Calculated properties

Q: What does DFT (r2SCAN) give for the W_{Mo} defect in Ta2Mo in P4/nmm (sublattice concentration 1/8)?
A: The energy of substitution is 0.1 eV.

Task: estimate the PET-OMAD-S (machine-learned potential) result for Na substituting for Si in Zr2Si in I4/mcm (1 in 8).
Answer: energy of substitution 5.0 eV

Q: What does hybrid DFT (HSE06) give for Sb substituting for Y in scheelite-type YVO4 in I41/a (1 in 4)?
A: The energy of substitution is 7.6 eV.

Q: What does PET-OMat-S (machine-learned potential) give for the Li_{Zn} defect in Ag2Zn2Sn in P4/mbm (sublattice concentration 1/12)?
A: The energy of substitution is -0.6 eV.